First-principles data

Compound, Symmetry, Case, Theory, Remark, Result
BaAg2Si2, "I4/mmm, #139", -1% (110) biaxial strain, r2SCAN+SOC, -, cell volume per atom 21.5 Å³/atom
InGaS3, "Cmc21, #36", +1.5% (010) biaxial strain, HSE06+D3, -, lowest zone-center optical phonon frequency (negative if imaginary) 39.97 cm-1
Fr2CsRbPt2H4, "Amm2, #38", -, hybrid DFT (HSE06), -, maximum zone-centre vibrational frequency of the computational cell 1964 cm-1; energy relative to the composition-weighted average of Fr3CsPt2H4 and CsRb3Pt2H4 in their Amm2 forms 4.289 meV/atom
VW3, "P4/mmm, #123", -, WC, -, cell volume per atom 15.1 Å³/atom
AuGaSeS, "C2, #5", -, rVV10, -, cell volume per atom 25.7 Å³/atom
CsS, "P-6m2, #187", -, hybrid DFT (HSE06), -, calculated minimum direct band gap 3.046 eV
MnPbO3, R-3, -, DFT (r2SCAN), -, E_f -1.78 eV atom⁻¹
Zr8AgAuIn2, C2/m, +2% biaxial strain in the (001) plane, hybrid DFT (HSE06), -, calculated electronic band gap 0.00 eV
CdI2-type zirconium ditelluride, -, +1.5% uniaxial deformation along [1-100], HSE06+D3(BJ), -, "near-Fermi-level density of states (DOS, window half-width ≈ 0.2 eV) 0.205 states/eV per atom; mean Fermi velocity ⟨vF⟩ 5.079 10⁵ m/s; strain energy per atom 1.360 meV/atom; tension-positive uniaxial stress 1.153 GPa"
calcium sulfide (CaS), "R3m, #160", -, PET-MAD-S 1.6 (machine-learned potential), -, "lattice thermal conductivity at room temperature, averaged over x, y and z 11.34 W/m·K; phonon thermal conductivity perpendicular to the c-axis at room temperature 11.62 W/m·K; c-axis lattice thermal conductivity at room temperature 10.77 W/m·K; κl,avg (300 K, no isotope scattering) 11.81 W/m·K"
TaNb2Au6Ga3, "Cmmm, #65", -, DFT (r2SCAN), without LO-TO splitting, highest-frequency Γ mode without LO–TO splitting 195 cm-1
KSrSb, "P4/nmm, #129", -, rVV10, without LO-TO splitting, highest-frequency Γ mode without LO–TO splitting 140 cm-1